Calculated properties

Mn₂Fe₄Ni in R3̄m, (0001) surface plane, 13.9 Å thin film / DFT-PBEsol / N(E) within ~0.2 eV of E_F 1.289 states/eV per atom / spin polarisation of the electronic states near the Fermi level 3.65 % / largest local magnetic moment (spin contribution) 1.959 Bohr magnetons
V₂Sn₃Se₁₀ in C2/m, 2D form, thickness 1 layer / DFT (LDA) / N(E) within ~0.2 eV of E_F 0.534 states/eV per atom / spin polarisation of the electronic states near the Fermi level 65.97 % / largest local magnetic moment (spin contribution) 0.938 Bohr magnetons